First-principles data

Compound  Case  Functional  Remark  Shortest Ta-N distance from the solute [Å]  Shortest Ta-Ru distance from the solute [Å]  Shortest Ta-Al distance from the solute [Å]  Bader charge of the Ta solute [e]  Hirshfeld magnetic moment of the Ta solute [μB]  Voronoi volume of the Ta solute [Å³]
tantalum at the coincidence-lattice interface between Ru(0001) and the N-terminated (000-1) face of wurtzite-structure AlN  energetically preferred site, 0.76 nm² of interface per solute atom, 4:3 surface cells matched at 30°, mismatch strain of 0.5% and 0.5% taken up by AlN  r2SCAN meta-GGA  an idealized interface, with no sites tried inside the AlN  2.33  2.60  2.88  1.68  0.00  13.3